Simulation summary

1. Ge substituting for Al at the Σ3 (111)[1-10] symmetric tilt grain boundary in CsCl-type RhAl, substituting on the most open Al site, one solute atom per 0.61 nm²: r2SCAN (remark: not checked against measurements) segregation energy relative to a substitutional site in bulk RhAl (negative = favorable segregation) -0.85 eV
2. Q³ α-cristobalite SiO2(101) surface (4.9 SiOH nm⁻²), band of the torsion of OH bonded to Si (mixed with the bend of OH bonded to Hf; one mode per cell) at the reacting site after the step O-Hf(C5H5)(NMe2)(OH)* + H2O → O-Hf(C5H5)(OH)2* + HNMe2 (earlier: HfCp(NMe2)3 binds at O-H and loses NMe2 as HNMe2, then H2O replaces the grafted group's NMe2 with OH, releasing HNMe2), in-plane cell area of 1.6 nm²: rev-vdW-DF2 (remark: such values missed their lab check in r2SCAN+rVV10; the product may have lower forms) harm. freq. 748 cm^-1
3. Al0.75Sc0.25N in the zinc blende structure with calcium occupying 4.17% of the cation sites and oxygen 4.17% of the anion sites, no applied stress, one SQS realization with cell contents Al34Sc12Ca2N46O2: r²SCAN+rVV10 (remark: not checked against measurements) E − E_wz 116.9 meV per formula unit
4. amorphous Ga-Zn oxide (Ga:Zn = 1:1), O atom (bonded to 1 Ga and 2 Zn; 3.70 Å from the defect) at an O vacancy holding one H (charge -1; as H on metal; the missing O was bonded to 2 Ga and 1 Zn; nearest metals Ga at 1.4 Å, Ga at 2.0 Å, Zn at 2.0 Å, Ga at 3.3 Å and Ga at 3.5 Å): LAK on r²SCAN geometries (remark: such values missed their lab check; a learned potential made the glass; metals trap two of the electrons; includes a lasting rearrangement of the glass) ¹⁷O quadrupole coupling constant (C_Q) 3.92 MHz
5. amorphous oxide with a metal composition of In:Ga:Zn = 1:4:1, Ga atom (bonded to 4 O at 1.82 to 1.86 Å) (the 3rd highest in coupling of 3 such), pristine structure from quench run 5: r2SCAN (remark: such values missed their lab check; a learned potential made the glass) ⁷¹Ga NMR quadrupolar coupling parameter C_Q 11.1 MHz, electric field gradient asymmetry parameter 0.69
6. 4H-silicon carbide, substitutional Nb impurity at the Si site, minimum-energy configuration at every charge state: r2SCAN (remark: not checked against measurements) transition level ε(+1/0) measured from the VBM 1.76 eV, pressure coefficient of the (+1/0) charge transition level with respect to the valence band edge 8 meV/GPa, pressure coefficient of the energy separation from the (+1/0) level up to the CBM -6 meV/GPa
7. Al(CH3CH(CH2)CH3)Cl2 adsorbed on Al-terminated D023-ZrAl3(110): RPBE//rev-vdW-DF2 (remark: the same calculation in rev-vdW-DF2 missed its lab check on binding energies) harmonic-oscillator adsorption free energy at 10 Pa, 200 °C 0.46 eV, harmonic-oscillator adsorption free energy at 10 Pa, 300 °C 0.74 eV, harmonic-oscillator adsorption free energy at 10 Pa, 400 °C 1.02 eV
8. an O vacancy holding one H in amorphous In-Sb oxide (In:Sb = 5:1): r2SCAN (remark: a learned potential made the glass; not checked against measurements; leaves out levels buried in the valence band; some of its traps are shallow in r2SCAN, and may ionise in a larger cell) standard deviation over sites of the occupied Kohn-Sham defect level, charge -1 0.22 eV